Simulation summary

Tl4RhSbCl12 (space group P4/mmm)
functional: r²SCAN+rVV10
nearest-neighbour bond length d(Rh–Cl): 2.34 Å
nearest-neighbour bond length d(Sb–Cl): 2.38 Å
nearest-neighbour bond length d(Tl–Cl): 3.25 Å

MnPt6Zn (space group P4/mmm)
functional: r2SCAN
reflectance at a wavelength of 450 nm: 68 %
reflectance at a wavelength of 550 nm: 58 %
reflectance at a wavelength of 633 nm: 60 %
reflectance at a wavelength of 650 nm: 61 %